Computed values

Q: What does r2SCAN give for the (011) surface of MgTi3Zn4 [Pmmm] (ending in TiZn over TiZn and TiZn)?
A: The work function is 3.9 eV.

Task: estimate the r2SCAN+rVV10 with HSE06 band edges result for interstitial H in cadmium beryllium telluride (Cd₃BeTe₄) [I-42m, no. 121].
Answer: ZPL energy for hole capture by the 0 charge state 1.29 eV, Franck–Condon shift for hole capture at charge 0 0.69 eV, average vibrational quantum for hole capture by a center of charge 0 128 meV and classical barrier height Eb for nonradiative h⁺ capture at q = 0 0.13 eV

Q: What does r2SCAN give for the (110) surface of O₁₃P₄Y₂ [C222₁, no. 20] (top layer O (out of YPO₂), then O, YPO (out of YPO₂) and O, from the bulk band edges)?
A: The conduction band minimum below the vacuum level is 2.1 eV.

Task: estimate the r2SCAN+rVV10 with HSE06 band edges result for a Te antisite on the As site in AgAl₃As₂Te₂ [P-4m2, no. 115] (growth conditions giving the lowest defect formation energy).
Answer: defect formation energy ΔHD,q (q = +1, EF = EV) -0.07 eV and defect formation energy ΔHD,q (q = -1, EF = EV) 2.65 eV

Q: What does r2SCAN give for a random alloy of Y5Ge0.75In2.25 [P63/mcm]?
A: The mixing enthalpy is 3.6 meV atom⁻¹, the regular-solution coefficient of the mixing energy is 0.052 eV per shared site, the calculated density is 5.55 g cm⁻³ and the unit-cell volume increase over the Vegard value is 0.0 %.

Task: estimate the r2SCAN with HSE06 band edges result for Be substituting for B in chalcopyrite BCuSe₂ [I-42d, no. 122] (growth conditions giving the lowest defect formation energy).
Answer: defect formation energy ΔHD,q (q = 0, EF = EV) 0.44 eV and defect formation energy ΔHD,q (q = -1, EF = EV) 0.51 eV

Q: What does r2SCAN give for the (001) surface of lutetium copper silicide (LuCu₂Si₂) [I4/mmm, no. 139] (top layer a half-occupied layer of Lu, then Si)?
A: The surface energy γ is 2.0 J/m^2.

Q: What does r2SCAN+rVV10 with HSE06 band edges give for Se vacancy in InSiSe3 [C2/m] (site 4i at 0.31 0 0.39) (remark: further charges may be stable; From another starting structure this defect rearranged the whole cell, so a lower form exists, its energies are upper limits, and its levels may be wrong)?
A: The E_ZPL (electron capture, initial charge +1) is 1.04 eV, the Franck-Condon shift dFC for capture of an electron by a center of charge +1 is 0.63 eV, the mean phonon energy ħω for electron capture at q = +1 is 24 meV, the lower-bound estimate of the Huang–Rhys parameter S for electron trapping in charge state +1 is 26.1 and the classical barrier height Eb for radiationless electron capture at defect charge +1 is 0.07 eV.

Q: What does r2SCAN+U+rVV10 give for the (100) surface of Cs5FeO4 [P21/c] (ending in Cs over O and Cs, from the bulk band edges) (remark: The ionisation energy lies outside the usual range, so it may be wrong)?
A: The valence band maximum below the vacuum level is 1.4 eV.

Q: What does r2SCAN+rVV10 give for palladium chromium selenide (PdCrSe₄) [C2/m, no. 12]?
A: The distance between the nearest chromium and selenium atoms is 2.49 angstrom and the distance between the nearest palladium and selenium atoms is 2.51 angstrom.

Q: What does r2SCAN with HSE06 band edges give for Cl substituting for O in magnesium mercury oxide (MgHgO₂) [R-3m, no. 166] (chemical potentials set by the host's decomposition products) (remark: further charges may be stable)?
A: The energy of defect formation with the Fermi level at the gap centre is 2.27 eV.

Q: What does r2SCAN with HSE06 band edges give for La on Cu's site in LaCuOS [P4/nmm] (remark: further charges may be stable)?
A: The ZPL energy for hole capture by the +1 charge state is 1.71 eV, the Franck–Condon shift for hole capture at charge +1 is 0.51 eV, the average vibrational quantum for hole capture by a center of charge +1 is 25 meV, the lower bound on the Huang–Rhys factor S for hole capture in charge state +1 is 20.6, the classical barrier height Eb for nonradiative h⁺ capture at q = +1 is 0.70 eV and the luminescence band maximum for radiative capture of a hole by the defect with charge +1 is 1.20 eV.

Task: estimate the r2SCAN result for a dilute Sn solute in BiTi8O7 [Cmmm] (remark: it replaces Bi).
Answer: solution energy referenced to the solute chemical potential at saturation -0.52 eV and solute-induced volume change -3.4 Å³ per solute atom

Q: What does r2SCAN with HSE06 band edges give for La on Ca's site in Ca3Ti2O7 [Cmc21] (site 4a at 0 0.25 0, in the growth that favours it most) (remark: further charges may be stable)?
A: The energy of defect formation with the Fermi level at the gap centre is -1.75 eV.

Q: What does r2SCAN with HSE06 band edges give for P on N's site in MgB9N [R-3m]?
A: The charge-state transition level (+/0) referenced to the VBM is 0.11 eV and the charge-state transition level (+/0) under the CBM is 2.26 eV.

Q: What does r2SCAN with HSE06 band edges give for a vacant Si site in Ge₅Si₁₁ [Cm, no. 8] (2a position with (x, y, z) = (1.0, 0, 0.5))?
A: The unpaired electron count at charge 0 is 2.